Computed values

Formula, Symmetry, Functional, 46 component of the elastic stiffness tensor in Voigt notation [GPa]
Ge2Se6Sn, C2/c, r2SCAN+rVV10, 4.8